Calculated properties

Task: estimate the LAK on r2SCAN geometries result for an O atom (bonded to 1 In and 2 Ga; 3.19 Å from the defect) at an O vacancy (charge 0; the missing O was bonded to 1 In and 2 Ga; nearest metals Ga at 1.6 Å, Ga at 2.1 Å, In at 2.2 Å, Ga at 3.0 Å and Ga at 3.3 Å) in indium gallium oxide (amorphous, 1 In per 5 Ga) (remark: such values missed their lab check; a learned potential made the glass).
Answer: ¹⁷O quadrupole coupling C_Q (eQV_zz/h) 3.93 MHz

Task: estimate the r2SCAN+rVV10 result for the etch step PF3(g) → F (on 3 Y) + PF2 (on 1 O and 1 Y) (PF3 breaking its P-F bond) on pristine (111) facet of bixbyite-phase Y₂O₃ (1.94 nm² cell) (remark: charges from the smooth valence density).
Answer: overall Bader (AIM) charge on the atoms of gas-phase origin with the products adsorbed on the surface -0.18 e

Task: estimate the DD-PBE0 on HSE06 geometries result for a pair made of a Ga-for-Al substitution and the H interstitial in theta-Al₂O₃ in C2/m, #12 (charge 0, spin 1/2, on the Al site with 4 O at a mean 1.77 Å, about C1 symmetry, nucleus: O with 2 Al at 1.75 to 1.82 Å and 1 Ga at 1.83 Å, 2.52 Å from the atom with the most spin) (remark: this charge is never the stable one).
Answer: isotropic ¹⁷O hyperfine constant A_iso -40.5 MHz, ¹⁷O dipolar hyperfine coupling T (A∥ = a_iso + 2T) -8.04 MHz, ¹⁷O quadrupolar coupling constant CQ 4.60 MHz and net unpaired spin inside the atomic Voronoi polyhedron 0.046 electrons

Task: estimate the r2SCAN ΔSCF on HSE06 geometries result for an O atom (bonded to 3 Zr at 2.12 to 2.26 Å; 4.5 Å from the defect's centre; 3.6 Å into the amorphous ZrO2 from the other interface) at an O vacancy (charge +2; 4.1 Å into the amorphous ZrO2 from the interface) in a stack of amorphous ZrO2 on amorphous Al2O3 (remark: atoms' shifts narrowly missed their lab check; one small model of the interface; includes a wider rearrangement of the stack).
Answer: O 1s core-electron binding energy shift (ΔCEBE), zeroed at the interior average of the amorphous ZrO₂ film without the defect 0.07 eV

Task: estimate the HSE06 on r2SCAN+rVV10 geometries result for Hf₀.₅Zr₀.₅O₂:Y (Pca2₁, 12.5% cation-site substitution, 3.12% of O sites vacant for charge balance) ((001) film at 0% biaxial strain, one quasi-random Hf14Zr14Y4O62 cell) (remark: not checked against measurements).
Answer: theoretical band gap (counting any defect levels) 5.33 eV

Task: estimate the optB88-vdW//rev-vdW-DF2 result for SiH3 adsorbed on Co/Si-terminated CoSi(100) precovered with 2.6 acac per nm² (1.56 nm² cell, acac: acetylacetonate) (remark: the same calculation in rev-vdW-DF2 missed its lab check on clean surfaces).
Answer: ΔEf [SiH₄(g)/H₂(g) reference] -0.25 eV

Q: What does PBEsol at r2SCAN's lattice give for a pair made of the H interstitial and the H interstitial in fluorite CaF₂ (charge 0, D3d symmetry, local vibrational mode: the 2nd highest of 3, mainly a rattling of the whole H2 molecule, 2-fold degenerate)?
A: The ω_harm is 701 cm-1.

Q: What does rev-vdW-DF2 give for AlCl3F adsorbed on Al-terminated D023-ZrAl3(110) (remark: this method missed its lab check; some starts fell apart, so it may be short-lived)?
A: The ΔE_form (ref. Al(s), HCl(g), HF(g), H₂(g)) is -6.93 eV.

Task: estimate the result of a collision-limit estimate on CCSD(T)//PBE0-D3(BJ) for the gas-phase reaction W(CO)5(CNMe) → W(CO)5 + CNMe (CNMe: methyl isocyanide) (remark: not checked against measurements).
Answer: log10 of an upper bound on the high-pressure rate constant in s⁻¹ at 200 °C -5.0, log10 of an upper bound on the high-pressure rate constant in s⁻¹ at 300 °C -1.0 and log10 of an upper bound on the high-pressure rate constant in s⁻¹ at 400 °C 1.8

Task: estimate the PBEsol on HSE06 geometries result for Nb on Hf's site next to Y on Hf's site in monoclinic HfO2 in P21/c (charge -1, spin 1/2, about C1 symmetry, nucleus: Hf with 7 O at 2.01 to 2.28 Å, 3.4 Å from the atom with the most spin) (remark: hardly checked against measurements for such a metal; the isotropic part lacks core polarization).
Answer: A_iso(¹⁷⁷Hf) 4.89 MHz and ¹⁷⁷Hf anisotropic hyperfine parameter b (A∥ = a + 2b) 0.58 MHz

Task: estimate the HSE06 on r2SCAN geometries result for GaP:Mg (F-43m, N_Mg = 7.7×10²⁰ cm⁻³, 3.12% of Ga sites) (periodic array of neutral dopants, at the undoped r2SCAN lattice, no spin-orbit coupling) (remark: not checked against measurements).
Answer: VBM position above EF 0.208 eV and Fermi level position below the conduction band minimum 2.437 eV

Task: estimate the RPBE//r2SCAN+rVV10 result for the ligand transfer F* + Zn(CH3)2 → CH3* + ZnF(CH3), which hands CH3 to a top Al atom (originally bonded to 4 F and 2 O) on a-AlOF (1.39 nm² cell) (remark: not checked against measurements; one site of one small amorphous model; the starting site has a lower form).
Answer: ΔE_min of the bound states found relative to the separated reactants 0.31 eV and ΔE_rxn from the most strongly bound state found to the separated products 1.08 eV